Calculated properties

At the r2SCAN meta-GGA level, the (10-1) surface plane of Ca<sub>3</sub>NiAg (space group No. 11) (terminated by CaAg over Ca) shows a direction-averaged surface stress (tensile positive) of -0.1 N/m.

At the r2SCAN meta-GGA level, the (010) surface plane of Pd<sub>5</sub>In<sub>3</sub> (space group No. 55) (terminated by a half layer of PdIn over Pd) shows a direction-averaged surface stress (tensile positive) of 2.2 N/m.

At the r2SCAN meta-GGA level, a (001) slab of NdRh₂Si₂ (space group I4/mmm) (outermost layer a half layer of Nd, subsurface Si) shows a direction-averaged surface stress (tensile positive) of 0.9 N/m.

According to r2SCAN meta-GGA, the (001) surface plane of BaIrIn<sub>4</sub> (space group No. 51) (terminated by Ba over 2 In) has a direction-averaged surface stress (tensile positive) of 0.9 N/m.

At the r2SCAN+rVV10 level, the (001) surface plane of Mg<sub>2</sub>HgZn<sub>2</sub>Se<sub>5</sub> (space group No. 119) (terminated by a half layer of Hg over Se) shows a direction-averaged surface stress (tensile positive) of 0.2 N/m.

According to r2SCAN meta-GGA, the (30-2) surface plane of La<sub>4</sub>IrO<sub>7</sub> (space group No. 12) (terminated by 2 O (out of La<sub>2</sub>IrO<sub>7</sub>) over La, La<sub>2</sub>IrO<sub>5</sub> (out of La<sub>2</sub>IrO<sub>7</sub>) and La) has a direction-averaged surface stress (tensile positive) of 0.9 N/m.

At the r2SCAN meta-GGA level, the (101) surface plane of Ca<sub>5</sub>Ge<sub>3</sub> (space group No. 140) (terminated by a half layer of Ca over Ca and Ge) shows a direction-averaged surface stress (tensile positive) of 0.6 N/m.

At the r2SCAN meta-GGA level, the (112) surface plane of CaNiIn<sub>5</sub> (space group No. 123) (terminated by 2 In over CaNiIn) shows a direction-averaged surface stress (tensile positive) of 1.6 N/m.